First-principles data

* triclinic B2LiNa5P4 (#2): a learned potential, harmonic, on a structure that the potential relaxed and DFT didn't lowest zone-center optical phonon frequency (MLIP, imaginary shown as negative) 59 cm^-1, highest zone-centre mode wavenumber from an ML force field neglecting LO/TO splitting 1121 cm^-1, MLIP-predicted frequency of the softest cell-doubling mode (negative for an unstable mode) 40 cm^-1, frequency of the most unstable phonon mode with a machine-learned interatomic potential (negative, or 0 if all modes are stable) 0 cm^-1, phonon ω_max (MLIP) 1161 cm^-1, average vibrational frequency calculated with a machine-learned force field 256 cm^-1
* K3CuSi4 (Cmcm): a learned potential, harmonic, on a structure that the potential relaxed and DFT didn't lowest zone-center optical phonon frequency (MLIP, imaginary shown as negative) -89 cm^-1, highest zone-centre mode wavenumber from an ML force field neglecting LO/TO splitting 478 cm^-1, MLIP-predicted frequency of the softest cell-doubling mode (negative for an unstable mode) -85 cm^-1, frequency of the most unstable phonon mode with a machine-learned interatomic potential (negative, or 0 if all modes are stable) -89 cm^-1, phonon ω_max (MLIP) 479 cm^-1
* hexagonal BaCu (#194), element: Ba: PET-MAD, harmonic (on a structure that the potential relaxed and DFT didn't) lowest zone-center optical phonon frequency (MLIP, imaginary shown as negative) 14 cm^-1, highest zone-centre mode wavenumber from an ML force field neglecting LO/TO splitting 137 cm^-1, MLIP-predicted frequency of the softest cell-doubling mode (negative for an unstable mode) 9 cm^-1, frequency of the most unstable phonon mode with a machine-learned interatomic potential (negative, or 0 if all modes are stable) 0 cm^-1, phonon ω_max (MLIP) 147 cm^-1, average vibrational frequency calculated with a machine-learned force field 88 cm^-1
* tetragonal BaMg2Tl2 (#139), element: Ba: PET-MAD, harmonic, on a structure that the potential relaxed and DFT didn't lowest zone-center optical phonon frequency (MLIP, imaginary shown as negative) 19 cm^-1, highest zone-centre mode wavenumber from an ML force field neglecting LO/TO splitting 221 cm^-1, MLIP-predicted frequency of the softest cell-doubling mode (negative for an unstable mode) -8 cm^-1, frequency of the most unstable phonon mode with a machine-learned interatomic potential (negative, or 0 if all modes are stable) -8 cm^-1, phonon ω_max (MLIP) 237 cm^-1
* CsSbF6 (Cmmm): a learned potential, harmonic, on a structure that the potential relaxed and DFT didn't lowest zone-center optical phonon frequency (MLIP, imaginary shown as negative) -34 cm^-1, highest zone-centre mode wavenumber from an ML force field neglecting LO/TO splitting 669 cm^-1, MLIP-predicted frequency of the softest cell-doubling mode (negative for an unstable mode) -44 cm^-1, frequency of the most unstable phonon mode with a machine-learned interatomic potential (negative, or 0 if all modes are stable) -44 cm^-1, phonon ω_max (MLIP) 710 cm^-1
* trigonal Bi3GaSe6 (#164): a learned potential, harmonic, on a structure that the potential relaxed and DFT didn't lowest zone-center optical phonon frequency (MLIP, imaginary shown as negative) -108 cm^-1, highest zone-centre mode wavenumber from an ML force field neglecting LO/TO splitting 192 cm^-1, MLIP-predicted frequency of the softest cell-doubling mode (negative for an unstable mode) -109 cm^-1, frequency of the most unstable phonon mode with a machine-learned interatomic potential (negative, or 0 if all modes are stable) -109 cm^-1, phonon ω_max (MLIP) 210 cm^-1
* CsON3H2 (Pnma): a learned potential, harmonic, on a structure that the potential relaxed and DFT didn't lowest zone-center optical phonon frequency (MLIP, imaginary shown as negative) 10 cm^-1, highest zone-centre mode wavenumber from an ML force field neglecting LO/TO splitting 3553 cm^-1, MLIP-predicted frequency of the softest cell-doubling mode (negative for an unstable mode) 6 cm^-1, frequency of the most unstable phonon mode with a machine-learned interatomic potential (negative, or 0 if all modes are stable) 0 cm^-1, phonon ω_max (MLIP) 3593 cm^-1, average vibrational frequency calculated with a machine-learned force field 796 cm^-1
* orthorhombic trisodium vanadate (Na3VO4) (#62): a learned potential, harmonic, on a structure that the potential relaxed and DFT didn't lowest zone-center optical phonon frequency (MLIP, imaginary shown as negative) 36 cm^-1, highest zone-centre mode wavenumber from an ML force field neglecting LO/TO splitting 902 cm^-1, MLIP-predicted frequency of the softest cell-doubling mode (negative for an unstable mode) 26 cm^-1, frequency of the most unstable phonon mode with a machine-learned interatomic potential (negative, or 0 if all modes are stable) 0 cm^-1, phonon ω_max (MLIP) 914 cm^-1, average vibrational frequency calculated with a machine-learned force field 338 cm^-1
* tetragonal As4Cd3Li2Si (#111): PET-MAD, harmonic (on a structure that the potential relaxed and DFT didn't) lowest zone-center optical phonon frequency (MLIP, imaginary shown as negative) 59 cm^-1, highest zone-centre mode wavenumber from an ML force field neglecting LO/TO splitting 378 cm^-1, MLIP-predicted frequency of the softest cell-doubling mode (negative for an unstable mode) 36 cm^-1, frequency of the most unstable phonon mode with a machine-learned interatomic potential (negative, or 0 if all modes are stable) 0 cm^-1, phonon ω_max (MLIP) 385 cm^-1, average vibrational frequency calculated with a machine-learned force field 188 cm^-1
* hexagonal Be5Pd2Y (#187): a learned potential, harmonic, on a structure that the potential relaxed and DFT didn't lowest zone-center optical phonon frequency (MLIP, imaginary shown as negative) 107 cm^-1, highest zone-centre mode wavenumber from an ML force field neglecting LO/TO splitting 699 cm^-1, MLIP-predicted frequency of the softest cell-doubling mode (negative for an unstable mode) 73 cm^-1, frequency of the most unstable phonon mode with a machine-learned interatomic potential (negative, or 0 if all modes are stable) 0 cm^-1, phonon ω_max (MLIP) 699 cm^-1, average vibrational frequency calculated with a machine-learned force field 328 cm^-1
* trigonal AsCdSb7 (#156): a learned potential, harmonic, on a structure that the potential relaxed and DFT didn't lowest zone-center optical phonon frequency (MLIP, imaginary shown as negative) 22 cm^-1, highest zone-centre mode wavenumber from an ML force field neglecting LO/TO splitting 165 cm^-1, MLIP-predicted frequency of the softest cell-doubling mode (negative for an unstable mode) 22 cm^-1, frequency of the most unstable phonon mode with a machine-learned interatomic potential (negative, or 0 if all modes are stable) 0 cm^-1, phonon ω_max (MLIP) 165 cm^-1, average vibrational frequency calculated with a machine-learned force field 95 cm^-1
* monoclinic potassium fluoroselenite (KSeO2F) (#8): a learned potential, harmonic, on a structure that the potential relaxed and DFT didn't lowest zone-center optical phonon frequency (MLIP, imaginary shown as negative) 39 cm^-1, highest zone-centre mode wavenumber from an ML force field neglecting LO/TO splitting 892 cm^-1, MLIP-predicted frequency of the softest cell-doubling mode (negative for an unstable mode) -78 cm^-1, frequency of the most unstable phonon mode with a machine-learned interatomic potential (negative, or 0 if all modes are stable) -78 cm^-1, phonon ω_max (MLIP) 938 cm^-1
* tetragonal AgBr5Cs2Pd (#123), element: Cs: PET-OMAD, harmonic (on a structure that the potential relaxed and DFT didn't) lowest zone-center optical phonon frequency (MLIP, imaginary shown as negative) 34 cm^-1, highest zone-centre mode wavenumber from an ML force field neglecting LO/TO splitting 240 cm^-1, MLIP-predicted frequency of the softest cell-doubling mode (negative for an unstable mode) 22 cm^-1, frequency of the most unstable phonon mode with a machine-learned interatomic potential (negative, or 0 if all modes are stable) 0 cm^-1, phonon ω_max (MLIP) 244 cm^-1, average vibrational frequency calculated with a machine-learned force field 84 cm^-1
* tetragonal Na10O16P4Sr (#114): PET-MAD, harmonic, on a structure that the potential relaxed and DFT didn't lowest zone-center optical phonon frequency (MLIP, imaginary shown as negative) -40 cm^-1, highest zone-centre mode wavenumber from an ML force field neglecting LO/TO splitting 1082 cm^-1, MLIP-predicted frequency of the softest cell-doubling mode (negative for an unstable mode) -39 cm^-1, frequency of the most unstable phonon mode with a machine-learned interatomic potential (negative, or 0 if all modes are stable) -40 cm^-1, phonon ω_max (MLIP) 1103 cm^-1
* rhombohedral AlF6In2K (#146): a learned potential, harmonic, on a structure that the potential relaxed and DFT didn't lowest zone-center optical phonon frequency (MLIP, imaginary shown as negative) 61 cm^-1, highest zone-centre mode wavenumber from an ML force field neglecting LO/TO splitting 567 cm^-1, MLIP-predicted frequency of the softest cell-doubling mode (negative for an unstable mode) -20 cm^-1, frequency of the most unstable phonon mode with a machine-learned interatomic potential (negative, or 0 if all modes are stable) -21 cm^-1, phonon ω_max (MLIP) 638 cm^-1
* Hf6RuBi2 (P-62m), element: Ru, at: L: a learned potential, harmonic, on a structure that the potential relaxed and DFT didn't lowest zone-center optical phonon frequency (MLIP, imaginary shown as negative) 66 cm^-1, highest zone-centre mode wavenumber from an ML force field neglecting LO/TO splitting 181 cm^-1, MLIP-predicted frequency of the softest cell-doubling mode (negative for an unstable mode) 37 cm^-1, frequency of the most unstable phonon mode with a machine-learned interatomic potential (negative, or 0 if all modes are stable) 0 cm^-1, phonon ω_max (MLIP) 202 cm^-1, average vibrational frequency calculated with a machine-learned force field 110 cm^-1